First-principles data

crystal, case, method, shortest bond from adsorbate N to surface Cu [Å], largest change in C-N bond length on adsorption [Å]
aniline on the clean Cu(111) surface, "adsorbed as the whole molecule, 1.14 per square nanometre", r²SCAN+rVV10, 2.21, 0.020